Computed values

According to r2SCAN+SOC, Zr5Sn [Cmmm] has an atomic volume of 22.7 Å^3/atom. In the lab, CaWO4 (I41/a) shows a formation enthalpy of -1645.2 kJ/mol (single crystal, 298 K). At the PBEsol level, CaWO4 [I41/a] shows an enthalpy of formation of -2.70 eV atom⁻¹. According to revTPSS, Mg2SeTe [I-42d] (remark: doubtful: it includes the strain energy of another functional's geometry) has an enthalpy of formation of -1.10 eV atom⁻¹. At the r2SCAN level, ordered Ga0.5Al0.5N [P4/mmm, No. 123] (uniaxial strain ∥ [100]: -1.5%) shows an elastic strain energy of 3.374 meV/atom and a uniaxial stress (tension positive) of -7.922 GPa. At the rVV10 level, Cu2TiSnO6 [Pmm2] (remark: not the ground state) shows a magnetic moment per atom of 0.19 μ_B/atom. According to AM05, CsKH2 [R3m] has a computed bandgap of 2.61 eV. At the r2SCAN-L level, cubic CaHfF6 shows an atomic volume of 19.0 Å^3/atom. At the HSE06 level, BaIrSiO6 [P312] (-2% uniaxial strain along [11-20]) shows an atomic volume of 13.6 Å^3/atom. According to PBEsol, La2InSn3Al4 [Amm2, No. 38] (with the lattice vectors of La2InGa3Al4) (remark: without LO-TO splitting) has a highest-frequency Γ mode without LO–TO splitting of 366 cm⁻¹. According to PBEsol, YRu2Ga2B [P4/mmm, No. 123] has a compression modulus of 165 GPa. At the PET-MAD-S 1.6 (machine-learned potential) level, Sn4C3Ge [I-42m, No. 121] shows a compression modulus of 100 GPa. At the r2SCAN level, NbRuB [P-62m, No. 189] shows an enthalpy of formation of -0.59 eV atom⁻¹. According to PBEsol+SOC, VPd2Au [P4/mmm, No. 123] has a density of states within about 0.2 eV of the Fermi energy of 0.864 states/eV per atom. According to HSE06, Fe3Ga [Immm] (+1% uniaxial strain along [010]) has a minimum optical phonon frequency ω_min at the Γ point (imaginary modes negative) of 129.7 cm⁻¹. According to HSE06, ordered ZnS0.25Se0.5Te0.25 [I-42m, No. 121] (uniaxial strain ∥ [001]: -3%) has an atomic volume of 23.4 Å^3/atom. At the PET-OMat-S (machine-learned potential) level, Ta5Mo2 [R-3m, No. 166] shows a compression modulus of 205 GPa.